| Compound | Case | Theory | Nearest surface Ru distance from adsorbate B [Å] | Nearest surface Ru distance from adsorbate H [Å] | Longest B-H bond length in the adsorbate [Å] |
|---|---|---|---|---|---|
| BH3 on ruthenium(10-15) with a Me-amd precoverage of 2.4 per nm² | 1.69 nm² cell, Me-amd: N,N'-dimethylacetamidinate | rev-vdW-DF2 | 2.19 | 1.75 | 1.37 |